Calculated properties

We ran HSE on a Cr substitutional on La in hexagonal La₂O₃ (charge +1, spin 1, about C3v symmetry, nucleus: La with 7 O at 2.33 to 2.69 Å, 3.38 Å from the atom with the most spin, mean of 3 alike) (remark: hardly checked against measurements for such a metal; the isotropic part lacks core polarization) and found that its ¹³⁹La Fermi contact hyperfine coupling is 19.3 MHz and its ¹³⁹La dipolar hyperfine term A_dip (A∥ = A_iso + 2A_dip) is 1.34 MHz.